a-SiO2 (4.1 OH/nm²), reaction O-H* + HfCp(NMe2)3 → O-Hf(C5H5)(NMe2)2* + HNMe2 (HfCp(NMe2)3 = (cyclopentadienyl)tris(dimethylamido)hafnium) at a full inhibitor layer of trimethoxy(propyl)silane (bound by Si(nPr)(OMe)3 + H* → SiC5H13O2* + CH4O; 2.8 per nm²), less one molecule per cell,, cell footprint 1.45 nm², gas pressure set to 10 Pa by transition-state theory on optB88-vdW//r2SCAN+rVV10 (remark: not checked against measurements; from a constrained structure, not a true saddle; one patch of a glass that a learned potential made; the slab has a lower form; the top may be a constrained point on the way into the layer; with estimated vibrations) => Arrhenius activation energy of the surface reaction starting from the adsorbed state at 250 °C 1.23 eV, log10 of the rate constant from the adsorbed state in s⁻¹ at 250 °C -1.6, lg of the reactive collision probability at the surface at 250 °C -9.5